harmonic transition-state theory on rev-vdW-DF2 run on CH₃CH(CH₃)OH* → CH₃C(CH₃)OH* + H* on Mo(110) precovered with 2.9 (CH₃)₃CN/nm², in-plane cell area 1.75 nm² (remark: this method missed its lab check on clean surfaces' barriers; may be too fast, as any rise to the separated fragments isn't counted) finished: log₁₀ of the forward rate constant kf (s⁻¹) at 200 °C = -0.3, log₁₀ of the forward rate constant kf (s⁻¹) at 300 °C = 1.9, log₁₀ of the forward rate constant kf (s⁻¹) at 400 °C = 3.4, log10 of the reactive sticking probability at 300 °C, assuming no blocking by the layer = -11.4
harmonic transition-state theory on optB88-vdW//rev-vdW-DF2 run on reaction Ru(C2H5)Cp(CO)2* → Ru(cyclo[CCHCHCHCH])(C2H5)(CO)2* + H* on Ru(10-15) precovered with 1.8 (Cp) per nm², in-plane cell area 1.69 nm² (remark: the same calculation in rev-vdW-DF2 missed its lab check on clean surfaces' barriers; may be too fast, as any rise to the separated fragments isn't counted) finished: log₁₀ of the forward rate constant kf (s⁻¹) at 200 °C = 8.1, log₁₀ of the forward rate constant kf (s⁻¹) at 300 °C = 8.7, log₁₀ of the forward rate constant kf (s⁻¹) at 400 °C = 9.1, log10 of the reactive sticking probability at 300 °C, assuming no blocking by the layer = 0.0
harmonic transition-state theory on r2SCAN+rVV10//rev-vdW-DF2 run on bond-breaking step RhCl(CO)₂* → Rh(CO)₂* + Cl* on hydrogen-precovered rhodium (211), 11.2 H nm⁻², in-plane cell area 1.07 nm² (remark: the same calculation in rev-vdW-DF2 missed its lab check on clean surfaces' barriers; the barrier may be too high, as the path starts above the reactants' lowest state; the slab's lower magnetic state isn't used; may be too fast, as any rise to the separated fragments isn't counted) finished: log₁₀ of the forward rate constant kf (s⁻¹) at 200 °C = 8.2, log₁₀ of the forward rate constant kf (s⁻¹) at 300 °C = 9.0, log₁₀ of the forward rate constant kf (s⁻¹) at 400 °C = 9.5
harmonic transition-state theory on RPBE//rev-vdW-DF2 run on surface reaction Ir(hfac)(CO)₂* -> Ir(CF₃C(O)CC(CF₃)O)(CO)₂* + H* over the (111) facet of Ir precovered with 23.0 B per nm², 1.61 nm² cell, hfac: hexafluoroacetylacetonate (remark: the surface itself rearranges; the layer rearranges into a higher form than its reference, and a lower one may exist; the layer has a lower arrangement that the search missed; the search may have missed a lower arrangement of the layer; may be too fast, as any rise to the separated fragments isn't counted) finished: log₁₀ of the forward rate constant kf (s⁻¹) at 200 °C = -5.4, log₁₀ of the forward rate constant kf (s⁻¹) at 300 °C = -2.0, log₁₀ of the forward rate constant kf (s⁻¹) at 400 °C = 0.4